formula & case & functional & remark & log10 of the reaction rate per bond in 1/s from the Eyring equation at 80 °C with the preassociated etchant complex at 1 M & log10 of the reaction rate per bond in 1/s from the Eyring equation at 160 °C with the preassociated etchant complex at 1 M \\
\hline
Si-O bond breaking by the H₃PO₄/H₃O⁺ pair in the water-solvated Si(CH₃)₂(OH)-OSiH₃ cluster model of a low-dielectric-constant organosilicate & adduct-free direct pathway, 1 M etchant as a preformed complex, 3 added explicit waters & r2SCAN-D4/SMD//B3LYP-D4 & this method missed its lab check; the change with temperature is unreliable & -1.5 & -0.9 \\